{"formula": "YBi2O4I", "sg": "P4/mmm, No. 123", "case": "substitutional Po impurity at the Bi site", "xc": "a hydrogen-like model (on r2SCAN+rVV10's band mass)", "remark": "a hydrogen-like estimate", "deepest defect level from the nearest band edge (HSE06) [eV]": 0.01, "dopant donor level below the CBM (HSE06) [eV]": 0.01}
{"formula": "bixbyite In2O3", "sg": "Ia-3, No. 206", "case": "substitutional Mo impurity at the In site", "xc": "the study of a defect in HSE06 (with r2SCAN's lattice and size correction)", "deepest defect level from the nearest band edge (HSE06) [eV]": 1.01}
{"formula": "YTa3N6", "sg": "P2_1/m, No. 11", "case": "substitutional Zr impurity at the Y site", "xc": "a hydrogen-like model (on r2SCAN's band mass)", "remark": "a hydrogen-like estimate", "deepest defect level from the nearest band edge (HSE06) [eV]": 0.00, "Zr donor level below the conduction band minimum (HSE06) [eV]": 0.00}
{"formula": "cubic La2O3", "sg": "Ia-3, No. 206", "case": "substitutional Hf impurity at the La site", "xc": "the study of a defect in HSE06 (in r2SCAN's lattice)", "deepest defect level from the nearest band edge (HSE06) [eV]": 0.52, "Hf donor level below the conduction band minimum (HSE06) [eV]": 0.52}
{"formula": "BiIn3S4", "sg": "Cc, No. 9", "case": "substitutional F impurity at the S site", "xc": "a hydrogen-like model (on r2SCAN+rVV10's band mass)", "remark": "a hydrogen-like estimate", "deepest defect level from the nearest band edge (HSE06) [eV]": 0.01, "F donor level below the conduction band minimum (HSE06) [eV]": 0.01}
{"formula": "Ba4Bi2O", "sg": "I4mm, No. 107", "case": "substitutional S impurity at the Bi site", "xc": "a hydrogen-like model (on r2SCAN+rVV10's band mass)", "remark": "a hydrogen-like estimate", "deepest defect level from the nearest band edge (HSE06) [eV]": 0.01, "S donor level below the conduction band minimum (HSE06) [eV]": 0.01}
{"formula": "KYRuH6", "sg": "F-43m, No. 216", "case": "substitutional Ba impurity at the K site", "xc": "a hydrogen-like model (on r2SCAN's band mass)", "remark": "a hydrogen-like estimate", "deepest defect level from the nearest band edge (HSE06) [eV]": 0.04, "dopant donor level below the CBM (HSE06) [eV]": 0.04}
{"formula": "anti-bixbyite Mg3N2", "case": "substitutional vanadium impurity at the Mg site", "xc": "the study of a defect in HSE06 (with r2SCAN's lattice and size correction)", "deepest defect level from the nearest band edge (HSE06) [eV]": 1.15}
{"formula": "KSbO3", "sg": "Fd-3m, No. 227", "case": "substitutional F impurity at the O site", "xc": "a hydrogen-like model (on r2SCAN+rVV10's band mass)", "remark": "a hydrogen-like estimate", "deepest defect level from the nearest band edge (HSE06) [eV]": 0.03, "dopant donor level below the CBM (HSE06) [eV]": 0.03}
{"formula": "olivine Mg2GeO4", "case": "substitutional Si impurity at the Mg site", "xc": "the study of a defect in HSE06 (with r2SCAN's lattice and size correction)", "deepest defect level from the nearest band edge (HSE06) [eV]": 0.66}
{"formula": "Bi3ScS6", "sg": "R-3, No. 148", "case": "substitutional Zr impurity at the Bi site", "xc": "the study of a defect in HSE06 (with r2SCAN+rVV10's lattice and size correction)", "deepest defect level from the nearest band edge (HSE06) [eV]": 0.11, "Zr donor level below the conduction band minimum (HSE06) [eV]": 0.11}
{"formula": "chalcopyrite MgSiAs2", "sg": "I-42d, No. 122", "case": "substitutional La impurity at the Mg site", "xc": "the study of a defect in HSE06 (in r2SCAN's lattice)", "deepest defect level from the nearest band edge (HSE06) [eV]": 0.12, "La donor level below the conduction band minimum (HSE06) [eV]": 0.12}
{"formula": "Rb2UO4", "sg": "I4/mmm", "case": "F on O's site", "xc": "the study of a defect in HSE06 (on r2SCAN's structures)", "deepest defect level from the nearest band edge (HSE06) [eV]": 1.60, "dopant donor level below the CBM (HSE06) [eV]": 1.60}
{"formula": "InGa3Sb4", "sg": "P-43m", "case": "Si on Ga's site", "xc": "a hydrogen-like model (on r2SCAN+rVV10's band mass)", "remark": "a hydrogen-like estimate", "deepest defect level from the nearest band edge (HSE06) [eV]": 0.00, "Si donor level below the conduction band minimum (HSE06) [eV]": 0.00}
{"formula": "scheelite-type YVO4", "sg": "I4_1/a, No. 88", "case": "H interstitial", "xc": "the study of a defect in HSE06 (with r2SCAN's lattice and size correction)", "deepest defect level from the nearest band edge (HSE06) [eV]": 1.86, "depth of the hydrogen interstitial donor level below the conduction band edge, from HSE06 [eV]": 1.86, "HSE06 formation energy of H_i⁺ at the VBM (H2 gas reference) [eV]": -1.93}
{"formula": "baddeleyite-type NbON", "sg": "P2_1/c, No. 14", "case": "H interstitial", "xc": "a hydrogen-like model (on r2SCAN+rVV10's band mass)", "remark": "a hydrogen-like estimate", "deepest defect level from the nearest band edge (HSE06) [eV]": 0.02, "depth of the hydrogen interstitial donor level below the conduction band edge, from HSE06 [eV]": 0.02}
{"formula": "V2O5", "sg": "Pnma, No. 62", "case": "H interstitial", "xc": "the study of a defect in HSE06 (with r2SCAN+rVV10's lattice and size correction)", "deepest defect level from the nearest band edge (HSE06) [eV]": 1.13, "depth of the hydrogen interstitial donor level below the conduction band edge, from HSE06 [eV]": 1.13, "HSE06 formation energy of H_i⁺ at the VBM (H2 gas reference) [eV]": -3.05}
{"formula": "Li2TaNbO6", "sg": "R3, No. 146", "case": "Co interstitial", "xc": "the study of a defect in HSE06 (with r2SCAN's lattice and size correction)", "deepest defect level from the nearest band edge (HSE06) [eV]": 2.45}
{"formula": "ScInTe3", "sg": "Cmc2_1, No. 36", "case": "substitutional Zr impurity at the Sc site", "xc": "the study of a defect in HSE06 (with r2SCAN+rVV10's lattice and size correction)", "deepest defect level from the nearest band edge (HSE06) [eV]": 0.39, "Zr donor level below the conduction band minimum (HSE06) [eV]": 0.39}
{"formula": "2H-SiC", "case": "substitutional P impurity at the Si site", "xc": "a hydrogen-like model (on r2SCAN's band mass)", "remark": "a hydrogen-like estimate", "deepest defect level from the nearest band edge (HSE06) [eV]": 0.05, "dopant donor level below the CBM (HSE06) [eV]": 0.05}
{"formula": "Be2Ge2As3P", "sg": "C2, No. 5", "case": "Ge-on-Be antisite defect", "xc": "the study of a defect in HSE06 (with r2SCAN's lattice and size correction)", "deepest defect level from the nearest band edge (HSE06) [eV]": 0.19}
{"formula": "chalcopyrite CuAlSe2", "sg": "I-42d, No. 122", "case": "substitutional Zr impurity at the Al site", "xc": "the study of a defect in HSE06 (with r2SCAN's lattice and size correction)", "deepest defect level from the nearest band edge (HSE06) [eV]": 0.95, "Zr donor level below the conduction band minimum (HSE06) [eV]": 0.95}
{"formula": "BaGa4O7", "sg": "C2/c, No. 15", "case": "substitutional Hf impurity at the Ga site", "xc": "a hydrogen-like model (on r2SCAN's band mass)", "remark": "a hydrogen-like estimate", "deepest defect level from the nearest band edge (HSE06) [eV]": 0.06, "Hf donor level below the conduction band minimum (HSE06) [eV]": 0.06}
{"formula": "ordered MgTe0.8Se0.2", "sg": "P3m1, No. 156", "case": "substitutional I impurity at the Te site", "xc": "a hydrogen-like model (on r2SCAN+rVV10's band mass)", "remark": "a hydrogen-like estimate", "deepest defect level from the nearest band edge (HSE06) [eV]": 0.09, "dopant donor level below the CBM (HSE06) [eV]": 0.09}